DFT results

We ran r2SCAN on B on Si's site with added H near the interface of nitrided SiO2 on the polar faces of 4H-SiC (interface 1, nitrided SiO2 against the Si face ((0001)) of 4H-SiC, 3.7 Å into the 4H-SiC) (remark: one site in one model; this method missed its lab check) and found that its equilibrium C-H bond length, charge state 0 is 1.108 angstrom, its carbon–hydrogen harmonic stretching wavenumber, charge state 0 is 2856 cm^-1, its anharmonic carbon-hydrogen stretching wavenumber, charge 0 is 2711 cm^-1, its harmonic C–²H stretching frequency, charge state 0 is 2097 cm^-1 and its anharmonic C-D LVM wavenumber, q = 0 is 2018 cm^-1.

When a C atom (in C9H17N2Zr; bonded to 3 H and N; one of 4 alike) of reacted ZrCp(NMe2)3 (split into C9H17FN2Zr (with F from the slab, on F) and C2H6N (on Si)) on fluorine-passivated Si(100)-2×1 surface with a single F on every dimer atom (adsorption density 0.85 nm⁻²) is calculated with HSE06 ΔSCF on r2SCAN+rVV10 geometries (remark: its lab check passed, but had no case like this; other products may be lower), the C 1s BE (vs. E_vac of the adsorbate-free surface, one-point calibration to experiment) is 291.20 eV.